Calculated properties

With rev-vdW-DF2//r²SCAN+rVV10, we obtain for the reaction Cu* + TiCl4(g) → [1 Ti in Cu's place, with 2 Cl adsorbed]* + CuCl2(g) at a top Cu atom (originally bonded to 3 O) on bare CuO(111) (1.39 nm² cell) (remark: not checked against measurements; another spin state is close in energy; its electronic state is in doubt; r2SCAN+rVV10 distorts this crystal's cell) a calculated reaction energy of the conversion reaction of -0.56 eV.
Calculations on the reaction Ga* + TiF4(g) → [1 Ti in Ga's place, with 1 F adsorbed]* + GaF3(g) at a top Ga atom (originally bonded to 3 O) on bare β-Ga2O3(010) (1.37 nm² cell) with ωB97M-V//r²SCAN+rVV10 (remark: not checked against measurements; the surface is metastable, as it has a lower form) yield a calculated reaction energy of the conversion reaction of -0.03 eV.
With r²SCAN+rVV10, we obtain for the reaction Al* + MoF6(g) → [1 Mo in Al's place, with 3 F adsorbed]* + AlF3(g) at a top Al atom (originally bonded to 3 O) on bare (0001) surface of α-Al₂O₃ (1.37 nm² supercell) (remark: not checked against measurements) a calculated reaction energy of the conversion reaction of -4.12 eV.
Calculations on the reaction Co* + SiCl4(g) → [1 Si in Co's place, with 2 Cl adsorbed]* + CoCl2(g) at a top Co atom (originally bonded to 5 O) on bare CoO(100) (1.42 nm² cell) with RPBE//r²SCAN+rVV10 (remark: not checked against measurements) yield a calculated reaction energy of the conversion reaction of -1.59 eV.
With rev-vdW-DF2//r²SCAN+rVV10, we obtain for the reaction Si* + TaCl5(g) → [1 Ta in Si's place, with 1 Cl adsorbed]* + SiCl4(g) at a top Si atom (originally bonded to 4 O) on amorphous SiO₂ with 1.4 free OH groups per square nanometre (1.45 nm² supercell) (remark: not checked against measurements; one patch of a glass that a learned potential made; the site is in a strained three-membered ring; the surface is metastable, as it has a lower form) a calculated reaction energy of the conversion reaction of -0.18 eV.
With HSE06-D3(BJ)//r²SCAN+rVV10, we obtain for the reaction La* + MoF6(g) → [1 Mo in La's place, with 3 F adsorbed]* + LaF3(g) at a top La atom (originally bonded to 6 O) on bare h-La₂O₃(0001) slab (1.20 nm² supercell) (remark: not checked against measurements) a calculated reaction energy of the conversion reaction of -4.60 eV.
Calculations on the reaction Y* + WCl6(g) → [1 W in Y's place, with 3 Cl adsorbed]* + YCl3(g) at a top Y atom (originally bonded to 5 O) on bare bixbyite Y2O3(111) (1.94 nm² cell) with ωB97M-V//r²SCAN+rVV10 (remark: not checked against measurements) yield a calculated reaction energy of the conversion reaction of -8.15 eV.
With rev-vdW-DF2//r²SCAN+rVV10, we obtain for the reaction Ti* + HfCl4(g) → [1 Hf in Ti's place]* + TiCl4(g) at a top Ti atom (originally bonded to 5 O) on clean rutile TiO₂(110) surface (1.15 nm² supercell) (remark: not checked against measurements; sensitive to the slab's thickness) a calculated reaction energy of the conversion reaction of 0.03 eV.
Calculations on the reaction Ni* + Ga(CH3)3(g) → [1 Ga in Ni's place, with 1 CH3 adsorbed]* + Ni(CH3)2(g) at a top Ni atom (originally bonded to 5 O) on bare NiO(100) (1.38 nm² cell) with r²SCAN+rVV10 (remark: not checked against measurements; another spin state is close in energy) yield a calculated reaction energy of the conversion reaction of 1.21 eV.
Calculations on the reaction Zr* + SiCl4(g) → [1 Si in Zr's place]* + ZrCl4(g) at a top Zr atom (originally bonded to 6 O) on bare m-ZrO₂(1̄11) surface (1.33 nm² supercell) with ωB97M-V//r²SCAN+rVV10 (remark: not checked against measurements) yield a calculated reaction energy of the conversion reaction of 1.10 eV.
Calculations on the reaction Hf* + NbCl5(g) → [1 Nb in Hf's place, with 1 Cl adsorbed]* + HfCl4(g) at a top Hf atom (originally bonded to 6 O) on bare m-HfO₂(1̄11) surface (1.31 nm² supercell) with RPBE//r²SCAN+rVV10 (remark: not checked against measurements) yield a calculated reaction energy of the conversion reaction of -0.71 eV.
Calculations on the reaction Zn* + Ga(CH3)3(g) → [1 Ga in Zn's place, with 1 CH3 adsorbed]* + Zn(CH3)2(g) at a top Zn atom (originally bonded to 3 O) on clean wurtzite ZnO(101̄0) surface (1.34 nm² supercell) with r²SCAN+rVV10 (remark: not checked against measurements) yield a calculated reaction energy of the conversion reaction of -1.07 eV.
With HSE06-D3(BJ)//r²SCAN+rVV10, we obtain for the reaction Sn* + SiCl4(g) → [1 Si in Sn's place]* + SnCl4(g) at a top Sn atom (originally bonded to 5 O) on clean rutile SnO₂(110) surface (1.29 nm² supercell) (remark: not checked against measurements; sensitive to the slab's thickness) a calculated reaction energy of the conversion reaction of -0.35 eV.
Calculations on the reaction In* + TiCl4(g) → [1 Ti in In's place, with 1 Cl adsorbed]* + InCl3(g) at a top In atom (originally bonded to 5 O) on clean (111) surface of bixbyite In₂O₃ (1.78 nm² supercell) with rev-vdW-DF2//r²SCAN+rVV10 (remark: not checked against measurements) yield a calculated reaction energy of the conversion reaction of -1.74 eV.
Calculations on the reaction Ca* + SiCl4(g) → [1 Si in Ca's place, with 2 Cl adsorbed]* + CaCl2(g) at a top Ca atom (originally bonded to 5 O) on clean (100) surface of CaO (1.37 nm² supercell) with r²SCAN+rVV10 (remark: not checked against measurements) yield a calculated reaction energy of the conversion reaction of -2.79 eV.
Calculations on the reaction Mg* + TiF4(g) → [1 Ti in Mg's place, with 2 F adsorbed]* + MgF2(g) at a top Mg atom (originally bonded to 5 O) on clean (100) surface of MgO (1.41 nm² supercell) with RPBE//r²SCAN+rVV10 (remark: not checked against measurements) yield a calculated reaction energy of the conversion reaction of 1.35 eV.
Calculations on the reaction Fe* + NbF5(g) → [1 Nb in Fe's place, with 2 F adsorbed]* + FeF3(g) at a top Fe atom (originally bonded to 5 O) on bare (011̄2) surface of α-Fe₂O₃ (1.35 nm² supercell) with HSE06-D3(BJ)//r²SCAN+rVV10 (remark: not checked against measurements) yield a calculated reaction energy of the conversion reaction of -0.50 eV.